DFT results

We ran HSE06 on BaAu2SnSe4 in I222 and found that its calculated minimum direct band gap is 1.709 eV and its directionally averaged hole effective mass (harmonic mean) is 0.547 mₑ.
We ran PBEsol0+SOC on Zn2SnGeN4 in I-4 ([001] axis strained by +1%, remaining dimensions unchanged) and found that its calculated minimum direct band gap is 2.561 eV.